First-principles data

We ran MS-PBEl on a substitutional tantalum impurity at the titanium site (Ta_{Ti}) in TiSi₂ (titanium disilicide) [C2/c, #15] (1 in 10) and found that its electronic density of states near the Fermi level (within about 0.4 eV) is 0.291 states/eV per atom.